Simulation summary

Within r2SCAN meta-GGA, Ta4InGeC2 in P-6m2 is found to have a mean Bader effective charge QB of Ta of 1.39 e, a mean Bader effective charge QB of In of -0.53 e, a mean Bader effective charge QB of Ge of -0.98 e and a mean Bader effective charge QB of C of -2.02 e.